According to GGA-PBEsol, the band of the symmetric N-H stretch of weakly hydrogen-bonded NH2 bonded to Si (one mode per cell) at the reacting site after the step N-H* + MoO2Cl2 → N-MoO2Cl* + HCl on dimerized Si(100)-(2×1) slab with one Si–NH₂ and one Si–H bond per dimer (all Si–NH₂ on the same side of the row) (1.2 nm² cell) (remark: the product may have lower forms) has a harmonic wavenumber of 3379 cm⁻¹. At the GGA-PBEsol level, the band of the bend of OH bonded to In and Si (one mode per cell) at the reacting site after the step O-H* + InMe3 → O-InMe2* + CH4 on alpha-cristobalite SiO₂ (101) surface carrying 4.9 × 10¹⁴ single silanols/cm² (1.6 nm² cell) (remark: such values missed their lab check in r2SCAN+rVV10; the product may have lower forms) shows a harmonic wavenumber of 1078 cm⁻¹.